Calculated properties

- clean Cu(100), O atom (bonded to O, and to 2 Cu of the surface; one of 2 alike) of intact adsorbed O3, surface concentration Γ = 0.99 nm⁻²: r²SCAN+rVV10 (remark: at best metastable, as a reacted form is lower) interatomic distance between bonded O atoms 1.43 Å, interatomic distance of the O-Cu bond (adsorbate to substrate) 1.95 Å, height relative to the topmost heavy atom of the surface before adsorption 1.5 Å